When rhombohedral Al2Zr5Si3 (#166) is calculated with PET-OMat-S (machine-learned potential), the elastic stiffness c44 is 69.04 GPa and the Poisson's ratio νH in the Hill approximation is 0.367. When trigonal Ga8P3Sb5 (#156) is calculated with PET-OMAD-S (machine-learned potential), the elastic stiffness c44 is 25.45 GPa, the Poisson's ratio νH in the Hill approximation is 0.278, the empirically estimated Vickers hardness is 4.454 GPa, the longitudinal wave velocity of the polycrystalline aggregate is 4.297 km/s, the vt (polycrystal) is 2.382 km/s and the ΘD (elastic) is 269.7 K. When tetragonal Y8AsP3Sb4 (#139) is calculated with PET-OMat-S (machine-learned potential), the elastic stiffness c44 is 27.88 GPa, the Poisson's ratio νH in the Hill approximation is 0.249, the longitudinal wave velocity of the polycrystalline aggregate is 4.807 km/s, the vt (polycrystal) is 2.779 km/s and the ΘD (elastic) is 307.3 K. We ran PET-OMat-S (machine-learned potential) on ZrNi4Au4 (I4/mmm) and found that its elastic stiffness c44 is 60.33 GPa, its Poisson's ratio νH in the Hill approximation is 0.363, its longitudinal wave velocity of the polycrystalline aggregate is 4.091 km/s, its vt (polycrystal) is 1.898 km/s and its ΘD (elastic) is 257.7 K. We ran PET-OMat-S (machine-learned potential) on tetragonal InAl2Ru12 (#87) and found that its elastic stiffness c44 is 97.25 GPa, its Poisson's ratio νH in the Hill approximation is 0.334, its longitudinal wave velocity of the polycrystalline aggregate is 5.640 km/s, its vt (polycrystal) is 2.816 km/s and its ΘD (elastic) is 387.4 K. When hexagonal Cu4CoSr (#187) is calculated with PET-OMat-S (machine-learned potential), the elastic stiffness c44 is 51.94 GPa, the Poisson's ratio νH in the Hill approximation is 0.303, the longitudinal wave velocity of the polycrystalline aggregate is 4.561 km/s, the vt (polycrystal) is 2.424 km/s and the ΘD (elastic) is 323.0 K. We ran PET-OMat-S (machine-learned potential) on rhombohedral IrFeMoGe (#160) and found that its elastic stiffness c44 is 63.93 GPa, its Poisson's ratio νH in the Hill approximation is 0.338, its longitudinal wave velocity of the polycrystalline aggregate is 4.814 km/s, its vt (polycrystal) is 2.381 km/s and its ΘD (elastic) is 329.9 K. We ran PET-OMat-S (machine-learned potential) on tetragonal RhV5Si2 (#115) and found that its elastic stiffness c44 is 92.19 GPa, its Poisson's ratio νH in the Hill approximation is 0.280, its longitudinal wave velocity of the polycrystalline aggregate is 7.013 km/s, its vt (polycrystal) is 3.876 km/s and its ΘD (elastic) is 545.9 K. We ran GFN1-xTB (tight binding) on tetragonal NiRh8 (#139) and found that its elastic stiffness c44 is 61.69 GPa, its Poisson's ratio νH in the Hill approximation is 0.346, its longitudinal wave velocity of the polycrystalline aggregate is 4.654 km/s, its vt (polycrystal) is 2.256 km/s and its ΘD (elastic) is 312.9 K. We ran HSE06 on hexagonal GaAlFe6Si4 (#191) (remark: doubtful) and found that its elastic stiffness c44 is 50.86 GPa, its Poisson's ratio νH in the Hill approximation is 0.228, its longitudinal wave velocity of the polycrystalline aggregate is 6.705 km/s, its vt (polycrystal) is 3.978 km/s and its ΘD (elastic) is 544.4 K. When AgAl2Se4 (P-42m) (on the lattice of AgAl2Te4) is calculated with MACE-MPA-0 (machine-learned potential), the elastic stiffness c44 is 15.05 GPa, the Poisson's ratio νH in the Hill approximation is 0.186, the longitudinal wave velocity of the polycrystalline aggregate is 3.126 km/s, the vt (polycrystal) is 1.941 km/s and the ΘD (elastic) is 199.6 K. We ran PET-OMat-S (machine-learned potential) on tetragonal PdScNS (#123) and found that its elastic stiffness c44 is 24.48 GPa and its Poisson's ratio νH in the Hill approximation is 0.322.